{"compound": "CaGdO2", "space_group": "R-3m", "system": "B interstitial", "method": "r2SCAN", "remark": "with one O atom pushed out of its site", "interstitial boron binding energy [eV]": -2.18, "ΔV_rel(B_i) [Å^3]": 22.8}